First-principles data

| formula | space group | method | result |
|---|---|---|---|
| ThCu2P2 | P-3m1 | r2SCAN+rVV10 | lowest optical vibration at Γ 86 cm⁻¹; highest vibration at Γ, with the longitudinal shift 340 cm⁻¹; mean frequency of the polar vibrations 159 cm⁻¹ |
| Hg2(CN)Cl | P4mm | r2SCAN+rVV10 | lowest optical vibration at Γ 18 cm⁻¹; highest vibration at Γ, with the longitudinal shift 2264 cm⁻¹ |
| LaO₄I | Cc, monoclinic | r2SCAN+D4 | lowest optical vibration at Γ 38 cm⁻¹; highest vibration at Γ, with the longitudinal shift 812 cm⁻¹; least principal static permittivity 15.11 |
| beta-GaSe | P6₃/mmc, hexagonal | r2SCAN+rVV10 | lowest optical vibration at Γ 18 cm⁻¹; highest vibration at Γ, with the longitudinal shift 310 cm⁻¹; least principal static permittivity 5.98 |